Calculated properties

According to DD-r2SCAN, the H interstitial complexed with a substitutional Ge dopant in C [Fd-3m, #227] (net spin 1 μB at charge 0 and 0 μB at charge -1, in a metastable form at charge 0) (remark: the pair isn't bound at some charges) has a ΔQ (0/-1) of 0.44 amu^½ Å and a largest atomic displacement between the 0 and -1 charge states of 0.07 angstrom.
At the HISS level, a missing O atom complexed with Hf on the Ga site in beta-Ga<sub>2</sub>O<sub>3</sub> [C2/m, #12] (on the Ga site with 6 O neighbours at a mean 2.00 Å and the O site with 4 Ga neighbours at a mean 2.01 Å, net spin 1 μB at charge +2 and 0 μB at charge +1, in a metastable form at charge +2 and +1) (remark: one charge is never the lowest (negative U); the pair isn't bound at some charges) shows a ΔQ (+2/+1) of 3.81 amu^½ Å and a largest atomic displacement between the +2 and +1 charge states of 0.33 angstrom.
At the HISS level, a missing N atom complexed with Be on the Al site in AlN (net spin 0 μB at charge 0 and 1 μB at charge -1) shows a ΔQ (0/-1) of 1.56 amu^½ Å and a largest atomic displacement between the 0 and -1 charge states of 0.15 angstrom.
According to HSE06, interstitial H near the interface of Si<sub>3</sub>N<sub>4</sub> with GaN of either polarity (4.9 Å into the GaN from interface 2, the N face, (000-1), of GaN against Si3N4, bonded to 1 N at charge +1, bonded to 3 Ga at charge -1) (remark: one site in one model; one charge is only metastable; this method missed its lab check; includes rebonding) has a ΔQ (+1/-1) of 8.1 amu^½ Å.
According to HSE06, interstitial H near the interface of amorphous Al2O3 on ZnO(11-20) (2.3 Å into the ZnO from interface 1, bonded to 1 O at charge +1, bonded to 2 Zn at charge -1) (remark: one site in one model; one charge is only metastable; this method missed its lab check; includes rebonding) has a ΔQ (+1/-1) of 10.0 amu^½ Å.
At the HSE06 level, H interstitial near the SiO<sub>2</sub>–Ge(001) interface (5.6 Å into the amorphous SiO2 from interface 2, bonded to 1 O at charge +1, bonded to 1 Si at charge -1) (remark: one site in one model; one charge is only metastable; its depth differs with its charge; this method missed its lab check; includes rebonding) shows a ΔQ (+1/0) of 4.8 amu^½ Å.
According to r²SCAN, the H interstitial complexed with Ga on the Si site in 4H-SiC [P6<sub>3</sub>mc, #186] (on the quasi-cubic site of Si, net spin 1 μB at charge -1 and 0 μB at charge -2) (remark: one charge is never the lowest (negative U); the pair isn't bound at some charges) has a ΔQ (-1/-2) of 1.07 amu^½ Å and a largest atomic displacement between the -1 and -2 charge states of 0.19 angstrom.
According to HSE06, Cr on the Ti site in rutile (TiO<sub>2</sub>) (net spin 2 μB at charge 0 and 3 μB at charge -1) (remark: depends on the cell's size) has a ΔQ (0/-1) of 3.80 amu^½ Å and a largest atomic displacement between the 0 and -1 charge states of 0.18 angstrom.
At the DD-r2SCAN level, C on the O site in alpha-Al<sub>2</sub>O<sub>3</sub> (net spin 0 μB at charge +6 and 1 μB at charge +5, in a metastable form at charge +5) (remark: it has rearranged away from the named sites; one charge is never the lowest (negative U); the same atoms are lower as another defect; an unsure charge correction) shows a ΔQ (+6/+5) of 2.96 amu^½ Å and a largest atomic displacement between the +6 and +5 charge states of 0.42 angstrom.
At the HISS level, Ge on the Ga site complexed with F on the N site in GaN (net spin 1 μB at charge +2 and 0 μB at charge +1) (remark: one charge is never the lowest (negative U); the pair isn't bound at some charges) shows a ΔQ (+2/+1) of 2.69 amu^½ Å and a largest atomic displacement between the +2 and +1 charge states of 0.33 angstrom.
At the r²SCAN level, C on the O site complexed with As on the Si site in quartz (SiO<sub>2</sub>) [P3<sub>2</sub>21, #154] (net spin 1 μB at charge +2 and 0 μB at charge +1) (remark: it has rearranged away from the named sites; the same atoms are lower as another defect) shows a ΔQ (+2/+1) of 2.62 amu^½ Å and a largest atomic displacement between the +2 and +1 charge states of 0.20 angstrom.
According to HSE06, Bi on the Y site in C-type Y<sub>2</sub>O<sub>3</sub> (on the Y site with 6 O neighbours at a mean 2.28 Å, net spin 1 μB at charge +1 and 0 μB at charge 0) (remark: one charge is never the lowest (negative U)) has a ΔQ (+1/0) of 1.50 amu^½ Å and a largest atomic displacement between the +1 and 0 charge states of 0.12 angstrom.